Calculated properties

r2SCAN+rVV10 gives TlReBr6 [C2/c] a net magnetization of 0.25 μB/atom.